formula; case; method; CN_eff(N); average length of bonds to N [Å]
layered hexagonal (held flat) GaN with Zn on 8.33% of the cation sites and Hf on 8.33% of the cation sites; clamped to the wurtzite phase's (0001) plane at -2% biaxial strain, one quasi-random Ga40Zn4Hf4N48 cell; r2SCAN+rVV10; 3.1; 1.842
AlN in the NaCl (B1) structure containing 8.33% indium and 8.33% yttrium on the metal sites; stress-free, Al40In4Y4N48 SQS supercell, one configuration; r2SCAN+rVV10; 5.6; 2.073
Mg/W co-doped zinc-blende AlN (25% Mg and 8.33% W, as fractions of cation sites); stress-free, Al32Mg12W4N48 SQS supercell, one configuration; r2SCAN+rVV10; 3.7; 1.919